First-principles data

Within PBEsol+DMFT, the neutral Cu interstitial in VNbI6 [P-31m] (24-atom simulation cell) is found to have a largest lasting moment of a d shell in the paramagnet of 2.852 μB and a largest instantaneous moment of a d shell of 3.039 μB.
Within PBEsol+DMFT, the (001) surface of RuN2 [Pnnm] (5.3 Å film) is found to have a largest lasting moment of a d shell in the paramagnet of 0.091 μB and a largest instantaneous moment of a d shell of 1.464 μB.
Within PBEsol+DMFT, Rh2Cr(001) surface [I4/mmm] (11.0 Å thick) is found to have a largest lasting moment of a d shell in the paramagnet of 0.646 μB, a largest instantaneous moment of a d shell of 2.165 μB and a mass enhancement of the quasiparticles of 1.444.
Within PBEsol+DMFT, a (001)-oriented film of Al3Fe4 (thickness ≈ 10 Å, indexed as {100} in the underlying cubic cell, Ga substituted for the outermost Al) is found to have a largest lasting moment of a d shell in the paramagnet of 1.568 μB and a largest instantaneous moment of a d shell of 2.197 μB.
Substitutional Rh on the Co site in B2 FeCo (substituted fraction x = 1/16) was studied in PBEsol+DMFT, where its largest lasting moment of a d shell in the paramagnet equals 2.454 μB and its largest instantaneous moment of a d shell equals 2.706 μB.
Within PBEsol+DMFT, MnPd4Al5 [P4/mmm] is found to have a largest lasting moment of a d shell in the paramagnet of 1.254 μB, a largest instantaneous moment of a d shell of 2.216 μB and a mass enhancement of the quasiparticles of 1.858.
Within PBEsol+DMFT, TaFeSr2O6 [P21/c] (remark: not the ground state) is found to have a largest lasting moment of a d shell in the paramagnet of 4.691 μB and a largest instantaneous moment of a d shell of 4.720 μB.
A neutral vacant Ti site in IrFeTi2 [P4/mmm] (32-atom simulation cell) was studied in PBEsol+DMFT, where its largest lasting moment of a d shell in the paramagnet equals 0.541 μB and its largest instantaneous moment of a d shell equals 1.750 μB.
Within PBEsol+DMFT, a neutral Ca-on-Fe antisite defect in FeCaO2Cl [C2/m] (30-atom simulation cell) (remark: not the ground state) is found to have a largest lasting moment of a d shell in the paramagnet of 4.676 μB and a largest instantaneous moment of a d shell of 4.706 μB.
Within PBEsol+DMFT, Ta3Ti3C4Si2 [P-3m1] is found to have a largest lasting moment of a d shell in the paramagnet of 0.053 μB and a largest instantaneous moment of a d shell of 1.562 μB.
ferrous sulfate [Pmn21] was studied in PBEsol+DMFT (remark: not the ground state), where its largest lasting moment of a d shell in the paramagnet equals 3.887 μB and its largest instantaneous moment of a d shell equals 3.902 μB.
Within PBEsol+DMFT, a neutral Cr-on-Te antisite in NiCr2Te4 [I41/amd] (28-atom cell) is found to have a largest lasting moment of a d shell in the paramagnet of 4.783 μB and a largest instantaneous moment of a d shell of 4.808 μB.
barium cobalt tantalate [P-3m1] was studied in PBEsol+DMFT, where its largest lasting moment of a d shell in the paramagnet equals 2.850 μB and its largest instantaneous moment of a d shell equals 2.882 μB.
Within PBEsol+DMFT, Ta2MnAu9 [P4/mmm] is found to have a largest lasting moment of a d shell in the paramagnet of 3.836 μB and a largest instantaneous moment of a d shell of 3.890 μB.
Within PBEsol+DMFT, Ag5CuNi8 [Amm2] is found to have a largest lasting moment of a d shell in the paramagnet of 0.378 μB, a largest instantaneous moment of a d shell of 1.023 μB and a mass enhancement of the quasiparticles of 2.546.
AlIrFeMn [R3m] was studied in PBEsol+DMFT, where its largest lasting moment of a d shell in the paramagnet equals 3.046 μB and its largest instantaneous moment of a d shell equals 3.317 μB.
Within PBEsol+DMFT, MnYCsBr6(11-20) surface [P312] (3.5 Å thick) is found to have a largest lasting moment of a d shell in the paramagnet of 4.858 μB and a largest instantaneous moment of a d shell of 4.873 μB.
Substitutional S on the C site in MoVC [Pca21] (substituted fraction x = 1/8) was studied in PBEsol+DMFT, where its largest lasting moment of a d shell in the paramagnet equals 0.169 μB and its largest instantaneous moment of a d shell equals 1.801 μB.
Substitutional Zn on the Co site in Al2Ni2PtCo [P4mm] (substituted fraction x = 1/4) was studied in PBEsol+DMFT, where its largest lasting moment of a d shell in the paramagnet equals 0.746 μB and its largest instantaneous moment of a d shell equals 1.553 μB.
Within PBEsol+DMFT, Au4Fe [I4/mmm] is found to have a largest lasting moment of a d shell in the paramagnet of 2.739 μB and a largest instantaneous moment of a d shell of 2.866 μB.
Fe12Nb3Ta [Im-3m] was studied in PBEsol+DMFT, where its largest lasting moment of a d shell in the paramagnet equals 0.751 μB, its largest instantaneous moment of a d shell equals 1.904 μB and its mass enhancement of the quasiparticles equals 2.096.
Within PBEsol+DMFT, a neutral vacant Cs site in MnCs2Cl6 [Fm-3m] (36-atom simulation cell) is found to have a largest lasting moment of a d shell in the paramagnet of 3.224 μB and a largest instantaneous moment of a d shell of 3.444 μB.
Within PBEsol+DMFT, NiCoTe4(010) surface [C2/m] (3.8 Å thick) is found to have a largest lasting moment of a d shell in the paramagnet of 0.309 μB, a largest instantaneous moment of a d shell of 1.433 μB and a mass enhancement of the quasiparticles of 1.374.
Within PBEsol+DMFT, Co4IrTi [F-43m] is found to have a largest lasting moment of a d shell in the paramagnet of 0.610 μB and a largest instantaneous moment of a d shell of 1.606 μB.